O3 W1 (No. 221) by DFT (LDA) (remark: doubtful: it includes the strain energy of another functional's geometry) => formation energy -2.47 eV per atom [experimental value: formation enthalpy = -843 kJ/mol (ReO3 type)]
Ir1 Mn1 (No. 221) by DFT-PBEsol (remark: doubtful) => formation energy 0.00 eV per atom
Ru2CoPtAl4 (P4/mmm) by DFT-PBEsol => formation energy -0.76 eV per atom
CdZn2O3 (Cm) by PBE+D2 (remark: doubtful: it includes the strain energy of another functional's geometry) => formation energy -1.31 eV per atom
N2 Nb1 Zr1 (No. 25) by PET-OMAD-S (machine-learned potential) => formation energy -1.47 eV per atom
Ag1 Pt2 Zn1 (No. 123) by DFT-PBEsol => formation energy -0.29 eV per atom
Nb2 S5 (No. 65) by PET-MAD-S 1.6 (machine-learned potential) => formation energy -0.76 eV per atom
Li2 O6 Sn1 Te1 (No. 146) by SevenNet-l3i5 (machine-learned potential) => formation energy -1.55 eV per atom